Computed values

According to PBEsol on r²SCAN+rVV10 geometries, the 8-formula-unit KTaO$_3$ perovskite supercell with 2 Nb substituted for Ta (a single stress-free quasirandom cell with Cm symmetry, pseudocubic lattice constants a ≤ b ≤ c) (remark: not checked against measurements) has a mean Born effective charge Z*$_{aa}$ of Ta of 8.81 e, a mean Ta BEC along b of 8.81 e, a mean Ta Born charge Z* parallel to the c axis of 8.65 e, a mean Born effective charge Z*$_{aa}$ of O of -3.30 e, a mean O BEC along b of -3.30 e and a mean O Born charge Z* parallel to the c axis of -3.24 e.